aqueous cleavage of the Sn-O bond of Sn(CH3)(OH)2-OSn(OH)2CH3 (a cluster model of a tin-oxo resist) by acetic acid, 3 further explicit waters, etchant at 1 mol/L, a path on which the metal first binds the new group / r²SCAN-D4/SMD//B3LYP-D4 (remark: this method missed its lab check; the change with temperature is unreliable; rough, as its top isn't a saddle; the metal has fewer neighbors than in many solids, so may react far more easily than its film; the metal may hold too few waters; ωB97M-V's barriers on metals are below measured ones; forms with a further bridge, which can be much lower, were left out) / per-bond log10 TST rate (rate in s⁻¹) for 1 M etchant at T = 80 °C: 9.4